DFT results

1. free-standing (110) slab of tetragonal (P42/nmc) ZrO2 with 2 cation layers, Miller indices refer to a 3.6 × 3.6 × 5.2 Å cell, 2 O per 26 Å² cell on each surface replaced by 2 F each: PBEsol on r²SCAN+rVV10 geometries (remark: not checked against measurements; the film left that phase as it relaxed, and what it became depends on the search; the bare film was held to its symmetry) substitution energy per O replaced with 2 F, relative to the clean slab, with HF as reactant and H2O as by-product (negative if exothermic) -3.228 eV